{"compound": "orthorhombic hafnium zirconium oxide (HfZr3O8)", "space_group": "C222, no. 21", "method": "DFT (PBEsol)", "static dielectric constant ε0": 15.2}
{"compound": "pyrite-type SiN2", "method": "DFT-LDA", "static dielectric constant ε0": 10.8}
{"compound": "rhombohedral potassium beryllium arsenide (K4BeAs2)", "space_group": "R-3m, no. 166", "method": "DFT (PBEsol)", "remark": "doubtful", "static dielectric constant ε0": 8.6}
{"compound": "KInO2", "space_group": "P63/mmc", "method": "DFT (r2SCAN)", "static dielectric constant ε0": 9.5}
{"compound": "RbY2InS4", "space_group": "P-6m2", "system": "+2% biaxial strain in the (11-20) plane", "method": "DFT (PBEsol)", "static dielectric constant ε0": 19.0}
{"compound": "monoclinic beryllium mercury zinc selenide (Be2HgZnSe4)", "space_group": "Cm, no. 8", "system": "+5.4% shear strain between [100] and [010]", "method": "DFT (r2SCAN)", "static dielectric constant ε0": 11.3}
{"compound": "LiNbO3-type ZnGeO3", "space_group": "R3c", "method": "r2SCAN+D3(BJ)-ATM", "static dielectric constant ε0": 17.7}
{"compound": "scheelite-type ScVO4", "space_group": "I41/a", "system": "-2% biaxial strain in the (110) plane", "method": "DFT (PBEsol)", "static dielectric constant ε0": 25.3}
{"compound": "tetragonal Zn3S2Te", "space_group": "I-4m2, no. 119", "method": "DFT (PBEsol)", "remark": "doubtful", "static dielectric constant ε0": 10.4}
{"compound": "rock-salt MgSe", "space_group": "Fm-3m", "system": "+3.6% uniaxial strain along [001]", "method": "r2SCAN+D3(BJ)", "static dielectric constant ε0": 20.7}
{"compound": "Mg3HgS4", "space_group": "P-43m", "system": "+2% biaxial strain in the (110) plane", "method": "DFT (PBEsol)", "static dielectric constant ε0": 9.1}
{"compound": "monoclinic calcium magnesium selenide (CaMg5Se6)", "space_group": "C2/m, no. 12", "system": "+0.5% biaxial strain in the (100) plane", "method": "DFT (r2SCAN)", "static dielectric constant ε0": 18.2}